Calculated properties

HgIn2Te2 (mercury indium telluride) in P2_1/m, #11, (10-1) face by r2SCAN+rVV10 (remark: perhaps lowered by a distortion) → surface energy 0.37 J/m2
Ho5Tl2Sb2 in Cmce, (001) surface by PBEsol → surface energy 1.11 J/m2
Ca2V2O7 (calcium vanadium oxide) in P-1, #2, (102) face by r2SCAN → surface energy 0.62 J/m2
Sb3TeS2 (0001) surface in P-3m1, #164 by r2SCAN+rVV10 → surface energy 0.17 J/m2